{"compound": "one gallium atom on free-standing monolayer 1H-WS₂ with oxygen in place of one sulfur of the upper face", "method": "rev-vdW-DF2 on r²SCAN+rVV10 geometries", "remark": "not checked against measurements", "top-to-bottom penetration barrier (Eb) from the as-landed adsorbed state [eV]": 5.97, "permeation barrier through the sheet from the lower side, relative to the adsorption site where the atom lands [eV]": 5.62}
{"compound": "one Hf atom on free-standing monolayer 1H-WSe2 with a vacancy of one W and all its six Se neighbours", "method": "HSE06+rVV10 on r²SCAN+rVV10 geometries", "remark": "not checked against measurements; may not be converged; the empty opening is metastable; leaving the opening costs more; this method shows no barrier at that structure", "energy barrier for passing through the monolayer from the landing site [eV]": -0.13}
{"compound": "one Ta atom on free-standing single-layer h-BN with one missing B atom, under 2% biaxial tensile strain", "method": "rev-vdW-DF2 on r²SCAN+rVV10 geometries", "remark": "not checked against measurements; assumes that the spin changes freely; leaving the opening costs more", "energy barrier for passing through the monolayer from the landing site [eV]": 0.56}
{"compound": "single Cs atom on freestanding 1T-ZrS₂ monolayer with one S vacancy in the top S layer", "method": "HSE06+rVV10 on r²SCAN+rVV10 geometries", "remark": "not checked against measurements", "top-to-bottom penetration barrier (Eb) from the as-landed adsorbed state [eV]": 4.99, "permeation barrier through the sheet from the lower side, relative to the adsorption site where the atom lands [eV]": 5.04}
{"compound": "one Re atom on suspended single-layer 1H-WS₂ with two adjacent S2 double vacancies, each an empty column", "method": "r²SCAN+rVV10", "remark": "not checked against measurements; a trap on the path costs more to leave; leaving the opening costs more", "energy barrier for passing through the monolayer from the landing site [eV]": 1.55}
{"compound": "one C atom on free-standing graphene with a divacancy rebuilt as three pentagons and three heptagons", "method": "HSE06-D3(BJ) on r²SCAN+rVV10 geometries", "remark": "r2SCAN+rVV10 missed the one such barrier measured; bonds of the sheet break open; may not be converged; only between two bound sites, not for getting free; leaving the opening costs more; changing places with one of the sheet's atoms may be far easier; partly strain, at r2SCAN+rVV10's lattice constant", "energy barrier for passing through the sheet from the landing site [eV]": 0.27}
{"compound": "single Pb atom on freestanding 1T-PtS₂ monolayer with one S vacancy in the top S layer", "method": "rev-vdW-DF2 on r²SCAN+rVV10 geometries", "remark": "not checked against measurements; may not be converged; assumes that the spin changes freely", "top-to-bottom penetration barrier (Eb) from the as-landed adsorbed state [eV]": 2.63, "permeation barrier through the sheet from the lower side, relative to the adsorption site where the atom lands [eV]": 2.12}